First-principles data

Task: estimate the GFN1-xTB (tight binding) result for BN in P-6m2 (-3% uniaxial strain along [1-100]).
Answer: energy relative to the unstrained cell 20.75 meV/atom and uniaxial stress, positive in tension -24.12 GPa

Q: What does r2SCAN+SOC give for CaRu2C2 in Fddd?
A: The volume is 13 Å³ per atom.